A substitutional Sb impurity at the Ta site in ferroelectric lithium tantalate (1 in 14) was studied in GGA-PBEsol, where its substitution energy E_sub equals 5.24 eV.